According to DFT (r2SCAN), Pd7Sb (space group Fm-3m, No. 225) has a density ρ of 11.59 g cm⁻³, a decomposition energy ΔE_d (compound minus competing phases) of 11 meV per atom, an atomisation energy per atom of 4.14 eV per atom and a density of states at the Fermi level of 1.22 per eV per atom.

At the DFT (r2SCAN) level, GdTaNb3C5 (space group R3m, No. 160) shows a density ρ of 9.33 g cm⁻³, an atomisation energy per atom of 7.53 eV per atom and a density of states at the Fermi level of 0.27 per eV per atom.

According to DFT (r2SCAN), LaYCo10 (space group P6/mmm, No. 191) has a density ρ of 7.90 g cm⁻³, a decomposition energy ΔE_d (compound minus competing phases) of 46 meV per atom, an atomisation energy per atom of 4.63 eV per atom and a density of states at the Fermi level of 0.75 per eV per atom.

As measured, Pd2Sb (naldrettite, Cmc21) has a density of 10.694 g/cm³ (calculated from X-ray cell). According to DFT (r2SCAN), Pd2Sb (space group Pnma) has a density ρ of 10.53 g cm⁻³, a decomposition energy ΔE_d (compound minus competing phases) of 24 meV per atom, an atomisation energy per atom of 4.00 eV per atom and a density of states at the Fermi level of 0.45 per eV per atom.

Experimentally, HgIn2Te4 (I-4) has a density of 6.34 g/cm³ (defect chalcopyrite, 298 K). At the r2SCAN+rVV10 level, defect chalcopyrite HgIn2Te4 shows a density ρ of 6.35 g cm⁻³, a decomposition energy ΔE_d (compound minus competing phases) of -23 meV per atom and an atomisation energy per atom of 2.67 eV per atom.

According to DFT (r2SCAN), BaU2O7 (space group I41/amd, No. 141) has a density ρ of 7.84 g cm⁻³, a decomposition energy ΔE_d (compound minus competing phases) of -21 meV per atom and an atomisation energy per atom of 6.66 eV per atom.

At the r2SCAN+U level, Y2Cr3O12 (space group R32, No. 155) shows a density ρ of 2.61 g cm⁻³ and a decomposition energy ΔE_d (compound minus competing phases) of 36 meV per atom.

At the r2SCAN+U level, Rb3U4O13 (space group Cmcm, No. 63) shows a density ρ of 7.49 g cm⁻³ and a decomposition energy ΔE_d (compound minus competing phases) of 133 meV per atom.

At the DFT (r2SCAN) level, Na2GeO2Te (space group Cc, No. 9) shows a density ρ of 3.65 g cm⁻³, a decomposition energy ΔE_d (compound minus competing phases) of 68 meV per atom and an atomisation energy per atom of 3.78 eV per atom.

Experimentally, S2N2 (P21/c) has a density of 2.2 g/cm³ (monoclinic). According to r2SCAN+D4, S2N2 (space group P21/c, No. 14) has a density ρ of 2.30 g cm⁻³ and a decomposition energy ΔE_d (compound minus competing phases) of 717 meV per atom.

At the r2SCAN+rVV10 level, Cs2YInCl6 (space group Fm-3m) shows a density ρ of 3.23 g cm⁻³, a decomposition energy ΔE_d (compound minus competing phases) of 50 meV per atom and an atomisation energy per atom of 3.89 eV per atom.

At the DFT (r2SCAN) level, Li3RhIn2 (space group Cmmm, No. 65) shows a density ρ of 5.71 g cm⁻³, a decomposition energy ΔE_d (compound minus competing phases) of 108 meV per atom and a density of states at the Fermi level of 0.38 per eV per atom.

At the DFT (PBE) level, NdMg2Si2 (space group P4/mmm, No. 123) shows a density ρ of 3.92 g cm⁻³, a decomposition energy ΔE_d (compound minus competing phases) of -10 meV per atom and a density of states at the Fermi level of 0.30 per eV per atom.

According to r2SCAN+rVV10, SnBrF (space group Cmce) has a density ρ of 5.22 g cm⁻³, a decomposition energy ΔE_d (compound minus competing phases) of 9 meV per atom and an atomisation energy per atom of 3.59 eV per atom.

According to r2SCAN+D4, PH5Cl4 (space group Cm, No. 8) has a density ρ of 1.66 g cm⁻³ and a decomposition energy ΔE_d (compound minus competing phases) of 9 meV per atom.

According to DFT (PBE), YRh2Sn (space group Fm-3m, No. 225) has a density ρ of 9.32 g cm⁻³, a decomposition energy ΔE_d (compound minus competing phases) of -21 meV per atom, an atomisation energy per atom of 5.46 eV per atom and a density of states at the Fermi level of 1.20 per eV per atom.

At the r2SCAN+D4 level, CNCl (space group Pmmn, No. 59) shows a density ρ of 1.72 g cm⁻³ and a decomposition energy ΔE_d (compound minus competing phases) of 455 meV per atom.

According to r2SCAN+rVV10, CsPbSb (space group P-4m2) has a density ρ of 6.16 g cm⁻³, a decomposition energy ΔE_d (compound minus competing phases) of 23 meV per atom and an atomisation energy per atom of 2.66 eV per atom.

According to r2SCAN+rVV10, Na2MnN2 (space group I-4) has a density ρ of 3.33 g cm⁻³, a decomposition energy ΔE_d (compound minus competing phases) of 181 meV per atom and an atomisation energy per atom of 3.30 eV per atom.

When TlF (Pbcm) is measured, the cohesive energy is 582 kJ/mol (heats of formation). When TlF (α) is measured, the density is 8.36 g/cm³. At the r2SCAN+rVV10 level, TlF (space group Fm-3m, No. 225) shows a density ρ of 8.86 g cm⁻³, a decomposition energy ΔE_d (compound minus competing phases) of 64 meV per atom and an atomisation energy per atom of 3.44 eV per atom.

At the DFT (PBE) level, Pb2S4O6(SO4) (space group C2, No. 5) shows a density ρ of 4.12 g cm⁻³, a decomposition energy ΔE_d (compound minus competing phases) of 42 meV per atom and an atomisation energy per atom of 4.24 eV per atom.

At the r2SCAN+D4 level, AsN3S12Cl4 (space group Cm, No. 8) shows a density ρ of 1.97 g cm⁻³ and a decomposition energy ΔE_d (compound minus competing phases) of 179 meV per atom.

In the lab, CuI (marshite, F-43m) shows a density of 5.63 g/cm³. At the vdW-DF-cx level, CuI (space group P3m1, No. 156) shows a density ρ of 6.00 g cm⁻³ and a decomposition energy ΔE_d (compound minus competing phases) of 55 meV per atom.

According to DFT (r2SCAN), Na2TiTeO6 (space group P21/c, No. 14) has a density ρ of 4.84 g cm⁻³, a decomposition energy ΔE_d (compound minus competing phases) of 18 meV per atom and an atomisation energy per atom of 4.73 eV per atom.